Computed values

Calculations on Li3Fe4P4 [P4mm] with r²SCAN yield a density of 3.65 g/cm³, an energy above competing phases of 70 meV/atom, a cohesive energy of 3.86 eV/atom and a states at Fermi level of 0.49 per eV per atom. Calculations on Li2NiO3 [C2/m] with r2SCAN+U yield a density of 4.24 g/cm³ and an energy above competing phases of -43 meV/atom.